Calculated properties

DFT (PBEsol) predicts that ordered HfSnS3.5Se0.5 in Cm, no. 8 (biaxially strained by -1% in the (001) plane) has an E_strain of 1.593 meV per atom and a ⟨σ∥⟩ (tension positive) of -1.034 GPa.